Computed values

HSE06-D3(BJ)//r²SCAN+rVV10 gives the reaction O-H* + O-Al(OiPr)2* → (O)2Al(OiPr)* + iPrOH (later ligand exchange; following O-H* + Al(OiPr)3 → O-Al(OiPr)2* + iPrOH; the grafted Al is bonded to one O and one OH of the surface) on OH-covered a-SiO₂ with 4.1 OH sites per nm² (in-plane supercell area of 1.45 nm²) (remark: one patch of a glass that a learned potential made) a slab LUMO energy relative to vacuum after the reaction step (any gaseous product removed) of -1.57 eV.